DFT results

Formula	Symmetry	Method	Result
C15 HfW2	#227	r2SCAN	Hf 5d electron count per atom (filled states) 3.0; occupied Hf 5d band centre relative to EF -1.82 eV; W 5d electron count per atom (filled states) 5.0; occupied W 5d band centre relative to EF -2.42 eV
La6RhS2Se3	#12	r2SCAN+rVV10	La 5d electron count per atom (filled states) 2.1; occupied La 5d band centre relative to EF -3.03 eV; La 4f electron count per atom (filled states) 0.2; occupied La 4f band centre relative to EF -2.49 eV; Rh 4d electron count per atom (filled states) 8.3; occupied Rh 4d band centre relative to EF -2.56 eV
GdRbTe2	#166	r2SCAN+rVV10	Rb 4p electron count per atom (filled states) 6.0; VBM-referenced center of mass of the occupied Rb 4p partial DOS -11.08 eV; Gd 5d electron count per atom (filled states) 1.8; Gd 4f electron count per atom (filled states) 7.1; VBM-referenced center of mass of the occupied Gd 4f partial DOS -5.08 eV; Te 5s electron count per atom (filled states) 1.7
In5PtZr	#123	r2SCAN	In 5p electron count per atom (filled states) 2.0; occupied In 5p band centre relative to EF -3.99 eV